PET-OMat-S (machine-learned potential) predicts that a sheet of GaB$_3$N$_2$P$_2$ (uniaxial strain ε$_{yy}$ = +2%, y in-plane and ⊥ shortest lattice vector) has a strain energy E$_s$ of 4.609 meV/atom and a uniaxial membrane stress (negative in compression) of 3.546 N/m.
PET-OMAD-S (machine-learned potential) predicts that monoclinic ordered NaBa$_{0.5}$Sr$_{0.5}$BO$_3$ (Cm, no. 8) (+1% equibiaxial strain in (100)) has a strain energy E$_s$ of 0.956 meV/atom and an average in-plane stress (tensile positive) of 1.221 GPa.
SevenNet-l3i5 (machine-learned potential) predicts that tetragonal Ag$_6$GeSO$_8$ (I4$_1$/amd, no. 141) (-1% equibiaxial strain in (001)) has a strain energy E$_s$ of 0.550 meV/atom and an average in-plane stress (tensile positive) of -0.609 GPa.
MACE-MPA-0 (machine-learned potential) predicts that MnZnGa4O8 (F-43m) (+1% biaxial strain in the (111) plane) has a strain energy E$_s$ of 2.079 meV/atom and an average in-plane stress (tensile positive) of 2.974 GPa.
r²SCAN+D3(BJ) predicts that monoclinic ordered HfS$_{1.5}$Te$_{0.5}$ (C2/m, no. 12) (-1% uniaxial strain parallel to [010]) has a strain energy E$_s$ of 1.060 meV/atom and a σ$_{uniaxial}$ (tensile > 0) of -1.198 GPa.
DFT (r2SCAN) predicts that Ni10HgAu (C2/m) (+2.25% shear strain between [010] and [100]) (remark: doubtful) has a strain energy E$_s$ of 2.149 meV/atom and a shearing stress of 2.556 GPa.
PET-OMAD-S (machine-learned potential) gives hexagonal PdLa$_2$As$_2$ (P6$_3$/mmc, no. 194) (+3% equibiaxial strain in (0001)) a strain energy E$_s$ of 16.91 meV/atom and an average in-plane stress (tensile positive) of 3.861 GPa.
PET-OMat-S+D3(BJ) (machine-learned potential) gives monoclinic Hf$_2$N$_2$O (C2/m, no. 12) (+2% equibiaxial strain in (001)) a strain energy E$_s$ of 11.31 meV/atom and an average in-plane stress (tensile positive) of 7.513 GPa.
Stillinger-Weber (force field) gives trigonal ordered Cd$_{0.75}$Zn$_{0.25}$Se$_{0.625}$Te$_{0.375}$ (P3m1, no. 156) (shear strain of +2.25% between the [0001] and [1$\bar{1}$00] directions) a strain energy E$_s$ of 1.026 meV/atom and a shearing stress of 0.515 GPa.
PET-MAD-S 1.6 (machine-learned potential) predicts that Sn3Ge2 (Cm) (+1.2% shear strain between [100] and [010]) has a strain energy E$_s$ of 0.209 meV/atom and a shearing stress of 0.215 GPa.
DFT (r2SCAN) gives tetragonal GaRh$_6$Mo (P4/mmm, no. 123) (+2.4% [100] uniaxial strain, lateral dimensions fixed) (remark: doubtful) a strain energy E$_s$ of 10.89 meV/atom.
MACE-MPA-0+D3(BJ) (machine-learned potential) gives orthorhombic InCuSrS$_3$ (Cmcm, no. 63) (-1.5% [001] uniaxial strain, lateral dimensions fixed) a strain energy E$_s$ of 1.490 meV/atom and a σ$_{uniaxial}$ (tensile > 0) of -1.621 GPa.
PET-OMAD-S (machine-learned potential) gives orthorhombic Al$_4$Ag$_5$ (Immm, no. 71) (-1.2% equibiaxial strain in (010)) a strain energy E$_s$ of 1.219 meV/atom and an average in-plane stress (tensile positive) of -1.206 GPa.
SevenNet-l3i5 (machine-learned potential) predicts that LaPtGe2 (Cmcm) (+1.2% uniaxial strain along [010]) has a strain energy E$_s$ of 0.683 meV/atom and a σ$_{uniaxial}$ (tensile > 0) of 0.844 GPa.
MACE-MPA-0 (machine-learned potential) predicts that trigonal Ag$_2$Cu$_7$ (P$\bar{3}$1m, no. 162) (shear strain of +3% between the [0001] and [1$\bar{1}$00] directions) has a strain energy E$_s$ of 1.372 meV/atom and a shearing stress of 1.086 GPa.
PET-OMAD-S (machine-learned potential) gives rhombohedral AlNi$_2$PtSc$_4$ (R$\bar{3}$m, no. 166) (-1% equibiaxial strain in (0001)) a strain energy E$_s$ of 2.090 meV/atom and an average in-plane stress (tensile positive) of -2.011 GPa.
PET-OMat-S (machine-learned potential) gives tetragonal cadmium(II) telluride (P4$_2$/mnm, no. 136) (shear strain of +2.25% between the [001] and [110] directions) a strain energy E$_s$ of 0.540 meV/atom and a shearing stress of 0.205 GPa.
DFT (r2SCAN) predicts that trigonal In$_6$N$_4$PAs (P3m1, no. 156) (-2% equibiaxial strain in (0001)) (remark: doubtful) has a strain energy E$_s$ of 9.390 meV/atom.
PET-OMat-S (machine-learned potential) gives orthorhombic nickel monosilicide (Pmmn, no. 59) (shear strain of +1.2% between the [100] and [001] directions) a strain energy E$_s$ of 0.679 meV/atom and a shearing stress of 1.583 GPa.
rigid-ion Morse (force field) gives hexagonal gadolinium sesquioxide (P$\bar{3}$m1, no. 164) (+1.6% (11$\bar{2}$0) biaxial strain, out-of-plane dimension fixed) a strain energy E$_s$ of 10.21 meV/atom and an average in-plane stress (tensile positive) of 2.991 GPa.
DFT (r2SCAN) predicts that monoclinic VHf$_2$ScC$_4$ (P2/m, no. 10) (-4.5% (010) biaxial strain, out-of-plane dimension fixed) (remark: doubtful) has a strain energy E$_s$ of 97.50 meV/atom.
DFT (PBEsol) gives orthorhombic TiSc$_2$O$_5$ (Cmcm, no. 63) (+2.4% equibiaxial strain in (001)) a strain energy E$_s$ of 14.38 meV/atom and an average in-plane stress (tensile positive) of 7.736 GPa.
MACE-MPA-0+D3(BJ) (machine-learned potential) predicts that orthorhombic Bi$_2$TeO$_6$ (Cmce, no. 64) (-2% equibiaxial strain in (100)) has a strain energy E$_s$ of 7.635 meV/atom and an average in-plane stress (tensile positive) of -4.544 GPa.
MACE-MPA-0 (machine-learned potential) predicts that tetragonal Al$_4$CuIr$_5$ (P4/mmm, no. 123) (-1.5% equibiaxial strain in (001)) has a strain energy E$_s$ of 6.568 meV/atom and an average in-plane stress (tensile positive) of -5.090 GPa.
DFT (r2SCAN) gives trigonal Zn$_2$MgO$_3$ (P3m1, no. 156) (-1.2% uniaxial strain parallel to [11$\bar{2}$0]) a strain energy E$_s$ of 0.680 meV/atom and a σ$_{uniaxial}$ (tensile > 0) of -1.538 GPa.
DFT (r2SCAN) gives CdHgSSe (Ima2) (+3% biaxial strain in the (001) plane) a strain energy E$_s$ of 5.757 meV/atom and an average in-plane stress (tensile positive) of 1.129 GPa.
EAM (force field) predicts that beta′-Cu$_4$Ti (+1.5% equibiaxial strain in (001)) has a strain energy E$_s$ of 0.998 meV/atom and an average in-plane stress (tensile positive) of 0.664 GPa.
DFT (r2SCAN) predicts that orthorhombic ordered Hg$_{0.4}$Cd$_{0.6}$Se$_{0.8}$Te$_{0.2}$ (Imm2, no. 44) (-2% equibiaxial strain in (100)) has a strain energy E$_s$ of 5.787 meV/atom and an average in-plane stress (tensile positive) of -1.436 GPa.
MACE-MPA-0 (machine-learned potential) predicts that hexagonal NiZr$_2$SbP (P6$_3$/mmc, no. 194) (+3.6% equibiaxial strain in (0001)) has a strain energy E$_s$ of 26.61 meV/atom and an average in-plane stress (tensile positive) of 5.919 GPa.
PET-OMat-S (machine-learned potential) gives tetragonal NpAsS (P4/nmm, no. 129) (+1.5% equibiaxial strain in (001)) a strain energy E$_s$ of 6.296 meV/atom and an average in-plane stress (tensile positive) of 3.203 GPa.
PET-OMat-S (machine-learned potential) predicts that tetragonal barium difluoride (P4/nmm, no. 129) (-1.5% uniaxial strain parallel to [110]) has a strain energy E$_s$ of 0.433 meV/atom and a σ$_{uniaxial}$ (tensile > 0) of -0.487 GPa.
r²SCAN+D3(BJ) predicts that HfTe5 (Cmcm) (-1.5% uniaxial strain along [100]) has a strain energy E$_s$ of 1.254 meV/atom and a σ$_{uniaxial}$ (tensile > 0) of -0.940 GPa.